{"formula": "α-AlF₃(01-12), six-coordinated site", "case": "reaction Al(NH2)* + 2 F* → Al vacancy + AlF2(NH2)(g) at a top Al atom (originally bonded to 6 F), 1.92 nm² surface cell", "xc": "r²SCAN+rVV10", "remark": "not checked against measurements", "desorption energy (E_des) of the etch product [eV]": 6.12}
{"formula": "scandium and vanadium co-doped HfO₂, monoclinic P21/c polymorph, 6.25% and 6.25% of cation sites respectively", "case": "relaxed lattice parameters and positions (zero stress), one Hf₂₈Sc₂V₂O₆₄ SQS, no configurational averaging", "xc": "r²SCAN+rVV10", "CN_eff(O)": 3.2, "average bond length lav of O [angstrom]": 2.093}
{"formula": "ZrN", "sg": "Fm-3m", "case": "cleavage on the (210) plane, cut between atomic planes 1.03 Å apart, with Zr and N outermost on both sides", "xc": "PBEsol on rescaled r²SCAN geometries", "remark": "not checked against measurements; may be of another magnetic state", "relaxed cleavage energy (sum over both faces, 1×1 cell) [J m-2]": 4.72, "rigid W_sep (both faces together, unrelaxed) [J m-2]": 5.50, "ideal cleavage strength (rigid separation, estimated at the opening where the r2SCAN stress peaks) [GPa]": 37.7}
{"formula": "N₂H₄ adsorbed on bare rutile-phase SnO₂(110)", "case": "molecularly adsorbed at 0.78 per nm²", "xc": "r²SCAN+rVV10", "remark": "depends on the slab's thickness", "E_slab+ads − E_slab − E_ads,free [eV]": -2.54}
{"formula": "Si dangling bond (backed by two O and one Si) with added NH2 near the interface of SiO2 on Si(001) (model 2)", "case": "0.9 Å from interface 1 on the amorphous SiO₂ side", "xc": "r²SCAN", "remark": "one site in one model; its depth differs with its charge; this method missed its lab check", "equilibrium N-H bond length, charge state 0 [angstrom]": 1.005, "ν̃_harm(N-H), charge state 0 [1/cm]": 3624, "anharmonic N-H stretch vibration wavenumber, q = 0 [1/cm]": 3473, "harmonic N-D stretching-mode wavenumber in the 0 charge state [1/cm]": 2648, "anharmonic N-deuterium stretching vibrational frequency in the 0 charge state [1/cm]": 2567}
{"formula": "bare MgO(100)", "case": "ligand transfer O* + COF2 → O-COF* + F*, which hands F to a top Mg atom (originally bonded to 5 O), 1.41 nm² cell", "xc": "HSE06-D3(BJ)//r²SCAN+rVV10", "remark": "not checked against measurements; a lower path may exist; the saddle may be that of another motion", "E(TS) − E(adsorbed state) [eV]": 0.70, "ETS − E_separated reactants [eV]": -0.74, "activation energy of the reverse reaction [eV]": 0.01}
{"formula": "amorphous InGaZnO₄ with 6.9 OH/nm²", "case": "band of the Zr-O stretch of O bonded to two Zn and Zr (mixed with the symmetric Zn-O stretch of O bonded to two Zn and Zr; one mode per cell) at the reacting site after the step O-ZrCl3* + H2O → O-ZrCl2(OH)* + HCl (earlier: ZrCl4 binds at O-H and loses Cl as HCl), cell area 1.2 nm²", "xc": "rev-vdW-DF2", "remark": "such values missed their lab check in r2SCAN+rVV10; one small patch, and a learned potential made the glass; other bonds also changed, which the equation doesn't show; the product may have lower forms", "harmonic vibrational wavenumber ν̃ [1/cm]": 679}
{"formula": "hydroxylated α-cristobalite SiO₂(101) (single silanols, 4.9 OH/nm²)", "case": "band of the bend of OH bonded to Si (mixed with the Si-O stretch of OH bonded to Si; motion of the slab's own bonds; 4 modes per cell) at the reacting site before the step O-H* + HfCp2Cl2 → O-Hf(C5H5)2Cl* + HCl, cell area 1.6 nm²", "xc": "rev-vdW-DF2", "remark": "such values missed their lab check in r2SCAN+rVV10", "mean harmonic wavenumber weighted by IR intensity [1/cm]": 977}
{"formula": "monatomic hydrogen adsorbed on the (110) facet of CoAl terminated by both Al and Co after uptake of 3.3 iodine adatoms per square nanometer", "case": "surface cell area 0.91 nm²", "xc": "optB88-vdW//rev-vdW-DF2", "remark": "the same calculation in rev-vdW-DF2 missed its lab check on clean surfaces", "formation energy w.r.t. H₂ gas [eV]": -0.77, "adsorption energy penalty vs. the clean surface (positive = weaker binding) [eV]": -0.09}
{"formula": "amorphous In-Ga oxide (In:Ga = 3:1)", "case": "In atom (with a share of the trapped electrons; neighbours O at 2.06, 2.12, 2.18 and 2.38 Å; nearest metal In at 2.71 Å; 3.91 Å from the defect) at interstitial H (charge -1; as a hydroxyl; nearest metals In at 2.4 Å, Ga at 2.6 Å, In at 2.6 Å, In at 2.7 Å and In at 2.8 Å)", "xc": "r²SCAN ΔSCF", "remark": "not checked against measurements; a learned potential made the glass; it may ionize in a larger cell; metals trap two of the electrons, and in HSE06 such forms are almost never as stable as charge +1; without the cell's charged background, about 0.2 eV higher per unit of positive charge", "In 3d core-level binding energy shift relative to the In average in the defect-free film [eV]": -0.85}
{"formula": "monoclinic HfO2", "sg": "P21/c", "case": "substitutional technetium on the hafnium site, charge -1, spin 1, about C1 symmetry, nucleus: Hf with 7 O at 2.04 to 2.24 Å, 3.15 Å from the atom with the most spin", "xc": "r²SCAN on HSE06 geometries", "remark": "hardly checked against measurements for such a metal; the isotropic part lacks core polarization", "isotropic component of the ¹⁷⁷Hf hyperfine tensor [MHz]": 10.5, "axial part (A∥ − A_iso)/2 of the ¹⁷⁷Hf hyperfine tensor [MHz]": -0.27}
{"formula": "monoclinic HfO₂(001) slab confined between the (001) faces of two Ti₃AlC electrodes", "case": "Ti atom (bonded to 2 C at 2.19 to 2.21 Å, 3 Al at 2.64 to 2.93 Å and 1 Hf at 3.23 Å; bonded to the added C; in the electrode's outer plane) at C on O's site (1.5 Å outside the electrode's outer plane) in a stack", "xc": "LAK ΔSCF on r²SCAN geometries", "remark": "atoms' shifts narrowly missed their lab check; one small model of the interface; atoms move off their sites; the stack's own moments are left out", "Ti 2p core-level shift relative to the same atom in the defect-free structure [eV]": -0.24}
{"formula": "gas-phase dissociative ionization e⁻ + MoMeCl5 → MoCl5⁺ + CH3 + 2 e⁻", "xc": "CCSD(T)//ωB97X-D3(BJ)", "remark": "not checked against measurements; some of this molecule's thresholds have a large triples correction", "thermodynamic threshold energy at 0 K [eV]": 9.72}
{"formula": "a-InZnO (In:Zn = 1:2)", "case": "O atom (bonded to 3 In and 1 Zn at 2.13 to 2.33 Å), pristine structure from quench run 7", "xc": "HSE06 on r²SCAN geometries", "remark": "such values missed their lab check; a learned potential made the glass", "electric quadrupole coupling constant C_Q of the O-17 nucleus [MHz]": -3.10}
{"formula": "clean AlN(10-10) surface", "case": "reaction AsH3(g) → AsH2* + H* (dissociative adsorption; AsH2 goes to the Al atom and H to the N atom) at two top atoms that face each other across a trough (bare Al and bare N), 1.23 nm² supercell", "xc": "HSE06-D3(BJ)//r²SCAN+rVV10", "remark": "r2SCAN+rVV10 missed its lab check on barriers", "E_act (adsorbed reactants → TS) [eV]": 0.30, "barrier height measured from the separated reactants [eV]": -0.85, "activation barrier for the reverse reaction [eV]": 1.33}
{"formula": "reaction MoOCl₃* + Al* → MoOCl₂* + AlCl* on Mo(110) precovered with 14.3 Al per nm²", "case": "surface cell area 1.12 nm²", "xc": "optB88-vdW//rev-vdW-DF2", "remark": "the same calculation in rev-vdW-DF2 missed its lab check on clean surfaces' barriers; it may split as it lands", "ΔE‡ from the separately adsorbed reactants [eV]": 0.64}
{"formula": "silver at the coincidence interface joining Mo(110) to a graphene bilayer", "case": "one solute atom per 1.12 nm², matched at 16:22 surface cells, rotated by 6.2°, graphene strained by -0.1% and -2.6%", "xc": "r²SCAN+rVV10", "remark": "not checked against measurements; an idealized interface, with no sites tried inside the graphene", "free-surface segregation energy of a solute from a substitutional site in bulk Mo to the Mo fracture surface (negative if bound) [eV]": -1.88}
{"formula": "the reaction N2H4* → NH2NH* + H* on Rh(111) precovered with 1.3 hfac per nm²", "case": "1.57 nm² cell, hfac: hexafluoroacetylacetonate", "xc": "harmonic transition-state theory on RPBE//rev-vdW-DF2", "log10 of the rate constant of the forward reaction in s⁻¹ at 200 °C": 3.2, "log10 of the rate constant of the forward reaction in s⁻¹ at 300 °C": 4.9, "log10 of the rate constant of the forward reaction in s⁻¹ at 400 °C": 6.2, "common logarithm of the rate constant of the back reaction in s⁻¹ per site, at 300 °C and unit coverages": 2.6}
{"formula": "NiCl₂* → NiCl* + Cl* step on NiSi₂(111) with Si termination and 8.7 Cl per nm² preadsorbed", "case": "surface cell area 1.15 nm²", "xc": "harmonic transition-state theory on rev-vdW-DF2", "remark": "this method missed its lab check on clean surfaces' barriers; the saddle has no imaginary mode on a rigid slab; the surface itself rearranges; any barrier to entering the layer is left out", "log10 of the probability of reaction per impinging gas molecule at 300 °C, provided the layer does not block it": -2.3}
{"formula": "reaction of H₂F₃⁻ with the cyclic Si(OH)₂O(SiH₂O) cluster in water (strained SiO₂ model, breaking the Si–O bond of Si(OH)₂-O)", "case": "3 additional explicit H₂O, etchant at 1 mol L⁻¹, associative reaction path", "xc": "LC-ωPBE-D3(BJ)/SMD//B3LYP-D4", "remark": "this method missed its lab check; in ωB97M-V/SMD it lies below a neighboring minimum, so is no barrier from that side", "Gibbs free energy of TS2 (Si–O bond cleavage with H transfer) relative to the separated reactants at 25 °C [kJ/mol]": -22.1}
{"formula": "(110)-oriented silicon in which every top surface atom carries one F atom", "case": "etch step (*Si)SiF3 + F2(g) → *SiF + SiF4(g) (F2 breaking the last Si-Si back bond; once the site has reacted with 2 F2), 1.25 nm² surface cell", "xc": "r²SCAN+rVV10", "remark": "its k-points omit Γ, so the gap may be too wide", "highest occupied level of the slab relative to the vacuum level before reaction [eV]": -7.05, "slab conduction band minimum (CBM) including surface states, relative to vacuum, before reaction [eV]": -5.03}
{"formula": "the aqueous cleavage of the Si-C bond of Si(OH)3-CH2Si(OH)3 (a cluster model of SiC or SiCO) by HF", "case": "3 further explicit waters, etchant at 1 mol/L, associative path", "xc": "ωB97M-V/SMD//B3LYP-D4", "remark": "this method missed its lab check", "electronic part (gas phase) of the Gibbs activation barrier at 25 °C [kJ/mol]": 68.7, "continuum solvation term of the activation Gibbs energy ΔG‡ at 25 °C [kJ/mol]": 12.1, "ZPE part of the Gibbs barrier (25 °C) [kJ/mol]": 9.2, "thermal enthalpy contribution to the Gibbs free energy of activation at 25 °C [kJ/mol]": -3.9, "-TΔS term in the Gibbs free energy barrier at 25 °C [kJ/mol]": 61.6}
{"formula": "reactant complex of the gas-phase abstraction TaH3Cp2 + NH2 → TaH2Cp2 + NH3", "case": "2S+1 = 2", "xc": "r²SCAN-D4//ωB97X-D3(BJ)", "remark": "not checked against measurements; strong spin-orbit coupling is left out", "H(298 K) − ΣH(free reactants, 298 K) [kJ/mol]": -13.9}
{"formula": "bare Al(111) substrate", "case": "ordered monolayer of the thiol C12H26S (R-SH → RS* + ½ H2, R = dodecyl), 3.63 molecules per square nanometre, with 1 in the computational cell", "xc": "r²SCAN+rVV10 on rev-vdW-DF2 geometries", "remark": "not checked against measurements; a thicker slab binds a little more weakly", "energy change per molecule on reaction of the gas with the uncoated surface (negative if energy is released) [eV]": -2.11}
{"formula": "the reaction Cu(hfac)2(g) + 2 Al(CH3)3(g) → Cu(s) + 2 Al(hfac)(CH3)2(g) + 2 CH3(g)", "case": "hfac: hexafluoroacetylacetonate", "xc": "ωB97M(2) with measured sublimation enthalpies", "remark": "the same calculation in ωB97M-V missed its lab check", "enthalpy change of the reaction at 298 K [eV]": -1.37}
{"formula": "a-InGaZnO (In:Ga:Zn = 2:1:3)", "case": "O atom (bonded to 1 In and 2 Ga; 3.11 Å from the defect) at interstitial H (charge +1; as a hydroxyl; nearest metals Ga at 2.4 Å, Zn at 2.6 Å, Zn at 2.7 Å, In at 2.7 Å and Ga at 3.0 Å)", "xc": "HSE06 on r²SCAN geometries", "remark": "such values missed their lab check; a learned potential made the glass", "electric quadrupole coupling constant C_Q of the O-17 nucleus [MHz]": 5.36}
{"formula": "α-Al₂O₃", "case": "C_{O}-Si_{Al} pair, charge +2, spin 1/2, about C1 symmetry, nucleus: O with 3 Al at 1.88 to 2.00 Å and 1 Si at 1.92 Å, 2.75 Å from the atom with the most spin", "xc": "HSE", "¹⁷O hyperfine coupling (Axx + Ayy + Azz)/3 [MHz]": -10.7, "anisotropic part b of the ¹⁷O hyperfine interaction (A∥ = a_iso + 2b) [MHz]": -3.45, "¹⁷O nuclear quadrupole coupling e²Qq/h [MHz]": 3.10, "nuclear quadrupole coupling asymmetry η": 0.52, "∫(ρ↑ − ρ↓) dV over the atom's Voronoi cell [electrons]": 0.019, "spin-up minus spin-down s occupation in the atom's PAW sphere [electrons]": 0.001}
{"formula": "fluorinated monoclinic HfO2(-111), with 18.3 F per nm²", "case": "reaction Hf* + 4 F* + 4 iPrOH(g) → Hf vacancy + Hf(OiPr)4(g) + 4 HF(g) at a top Hf atom (originally bonded to 6 F; already out on the surface, 6.3 Å from its lattice site), in a rebuilt form of the surface, 1.31 nm² cell", "xc": "RPBE//r²SCAN+rVV10", "remark": "r2SCAN+rVV10 missed its lab check on which materials etch; the surface has many rebuilt forms, and lower ones may exist; the surface is metastable, as it has a lower form", "overall reaction energy per atom removed [eV]": 3.12}
{"formula": "MgZn₃Se₄", "sg": "P-43m, cubic", "case": "C_{Mg}, alloy with ordered site occupancies", "xc": "r²SCAN", "remark": "the spin is unsure", "unpaired electron number in the q = +2 state": 0.0, "unpaired electron number in the q = +1 state": 1, "unpaired electron number in the q = 0 state": 0.0, "unpaired electron number in the q = -1 state": 1, "local magnetic moment on the C atom in charge state +1, within its PAW sphere [μB]": 0.43, "local magnetic moment on the C atom in charge state -1, within its PAW sphere [μB]": 0.11}
{"formula": "reaction [La(HSO₄)(H₂O)₇]²⁺ + H₂O = [La(SO₄)(H₂O)₈]⁺ + H⁺ in water", "case": "ligand, in any protonation state: sulfate", "xc": "r²SCAN-D4/SMD//B3LYP-D4 with no outer waters and a literature proton hydration energy", "remark": "the same calculation in ωB97M-V/SMD missed its lab check; the method's mean absolute error on like measurements is 4.0 log units", "dissociation constant (pKa, 25 °C)": -0.8}
{"formula": "CaTiO₃ perovskite with 1 Ca→K and 1 Ti→Nb substitutions per 8 formula units", "case": "single SQS, zero stress, space group P1, pseudocubic axes with a ≤ b ≤ c", "xc": "DFT-LDA", "remark": "not checked against measurements", "lattice parameter along the a axis [angstrom]": 3.785, "unit cell parameter b [angstrom]": 3.790, "cell parameter along the c axis [angstrom]": 3.799, "cell volume divided by the number of formula units [Å³]": 54.51}
{"formula": "sequential thermal exposure of Ni/Si-terminated NiSi(010) (axes b < a < c) to Ni(PF₃)₄, then SiHCl₃, then H₂ for NiSi ALD", "case": "doses: 10 Pa for 2 s then 100 Pa for 10 s then 100 Pa for 10 s, with 5 s purges", "xc": "a mean-field microkinetic model on rev-vdW-DF2 (worse than guessing on published processes)", "remark": "this model missed its lab check; some by-products' volatility is assumed; saturation is unsure, as dense layers rebuild the surface; no growth of NiSi; that may be false, as this functional puts deposition too far uphill", "net Ni atom uptake per ALD cycle at 100 °C [atoms/nm²]": 0.00, "net Si atom uptake per ALD cycle at 100 °C [atoms/nm²]": 0.00, "net Ni atom uptake per ALD cycle at 200 °C [atoms/nm²]": -0.0057, "net Si atom uptake per ALD cycle at 200 °C [atoms/nm²]": -0.0065, "net Ni atom uptake per ALD cycle at 300 °C [atoms/nm²]": 0.00, "net Si atom uptake per ALD cycle at 300 °C [atoms/nm²]": 0.00}